Calculated properties

| crystal | symmetry | method | electronic permittivity | ionic permittivity | refractive index | birefringence | reflectance below the gap | electronic polarisability [Å³ per formula unit] |
|---|---|---|---|---|---|---|---|---|
| Zn3(BO3)(PO4) | Cm | r2SCAN | 3.08 | 6.63 | 1.75 | 0.022 | 0.075 | 12.8 |
| BFO | Cm | r2SCAN and r2SCAN+rVV10 | 2.10 | 0.92 | 1.45 | 0.204 | 0.034 | 2.11 |